Simulation summary

formula  symmetry  case  theory  result
TiAgZnIn  P4mm, tetragonal  Cd substituting for In (CdIn), 1-in-8 replacement  WC  density of states within about 0.4 eV of the Fermi level 0.615 states/eV per atom
K4Na2AsBi  P-6m2, hexagonal  Se substituting for Bi (SeBi), 1-in-4 replacement  r2SCAN  lattice constant a 5.479 Å; lattice constant c 10.87 Å; mean distance from the doped site to its 3 nearest neighbours 3.076 Å; change in volume per atom -1.505 %